compound  system  functional  remark  ¹⁷O C_Q [MHz]  electric field gradient asymmetry parameter
In-Ga-O in the amorphous phase (In:Ga at. ratio 1:5)  O atom (bonded to 3 Ga; 3.16 Å from the defect) at an O vacancy (charge 0; the missing O was bonded to 3 Ga; nearest metals Ga at 1.5 Å, Ga at 1.5 Å, Ga at 3.4 Å, Ga at 3.7 Å and Ga at 3.7 Å)  r2SCAN  such values missed their lab check; a learned potential made the glass; includes a lasting rearrangement of the glass  6.60  0.29